Computed values

Calculations on Ba3SmInS6 in R-3c with r2SCAN+rVV10 yield a rms displacement along one axis at 298 K (Ba) of 0.098 Å, a rms displacement along one axis at 298 K (Sm) of 0.087 Å, a rms displacement along one axis at 298 K (In) of 0.088 Å and a rms displacement along one axis at 298 K (S) of 0.098 Å.
Calculations on InMn2AgSe4 in I-42m, no. 121 with r2SCAN+rVV10 and HSE06 yield an electronic permittivity of 6.07, an ionic permittivity of 2.67, a refractive index of 2.46, a birefringence of 0.005, a reflectance below the gap of 0.179 and an electronic polarisability of 31.2 Å³ per formula unit.
Calculations on electrons in the conduction band of MoIn2O6 in P4_2/mnm, no. 136 with HSE06+SOC yield a highest power factor over relaxation time (300 K) of 3.8 ×10¹⁰ W/(m K² s), a highest power factor over relaxation time (600 K) of 11 ×10¹⁰ W/(m K² s) and a highest power factor over relaxation time (900 K) of 19 ×10¹⁰ W/(m K² s).
Calculations on beta-MgCl2 in P-3m1 (at 300 K) with r2SCAN+rVV10 yield a frequency below which heat is carried in 100 nm grains (50%) of 99 cm-1 and a frequency below which heat is carried in 100 nm grains (90%) of 187 cm-1.
With r2SCAN meta-GGA, we obtain for Sc5CuS8 in F-43m, no. 216 (remark: signs depend on the cell's orientation) an ions' part of the Pockels coefficient (r41) of 0.71 pm/V.
Calculations on Sb2TeS2 in R3m, no. 160 with HSE06 hybrid DFT yield an electronic permittivity of 18.8, a refractive index of 4.34, a birefringence of 1.319, a reflectance below the gap of 0.391 and an electronic polarisability of 27.4 Å³ per formula unit.
With r2SCAN meta-GGA, we obtain for YBaSi4N7 in P6_3mc, no. 186 (temp. 600 K) a cubic forces at classical thermal displacements percent of harmonic of 17, a four phonon percent of heat carrying phonons scattering of 6 and a tunnelling percent of conductivity of 9.
With r2SCAN+U, we obtain for SnMnTeO6 in P-31c, no. 163 an isochoric specific heat at 298 K of 0.417 J/(g K).
Calculations on TiNa2F6 in P321, no. 150 (temp. 300 K) with r2SCAN meta-GGA yield a cubic forces at classical thermal displacements percent of harmonic of 21, a four phonon percent of heat carrying phonons scattering of 24 and a tunnelling percent of conductivity of 44.
Calculations on ScCuBi2S5 in Cmc2_1, no. 36 with r2SCAN+SOC (remark: The undoped crystal's own electrons and holes change the coefficient by 10 μV/K or more up to 10¹⁸ per cm³ at 600 K and up to 10¹⁹ at 900 K, and the second set's often at heavier doping and lower temperature too. Those values, of which some even have their sign reversed, hang on the gap, and on giving electrons and holes the same relaxation time. r2SCAN usually makes a gap too narrow. HSE06 gives these bands a gap of 1.32 eV) yield a undoped carriers of each sign (600 K) of 9.1e+16 per cm³ and a undoped carriers of each sign (900 K) of 2.3e+18 per cm³.
Calculations on ordered Hf0.5Ti0.5N in P4/mmm, no. 123 (temp. 600 K) with r2SCAN meta-GGA (remark: metallic, and in good metals electrons carry most of the heat; by r2SCAN, their part is 31 W/(m K) at 300 K; the lattice part leaves out scattering by electrons, so may be too high) yield a lattice thermal conductivity of 14 W/(m K), an isotopically pure lattice thermal conductivity of 14 W/(m K), a lattice thermal conductivity in 100 nm grains of 8.7 W/(m K), a lattice thermal diffusivity of 3.8 mm²/s, an isochoric heat capacity of 3.62 MJ/(m³ K) and a heat capacity weighted anharmonic linewidth percent of frequency of 3.9.
With r2SCAN+SOC, we obtain for Ba3(BO3)P in P63/mmc a undoped Seebeck coefficient (900 K) of 256 μV/K.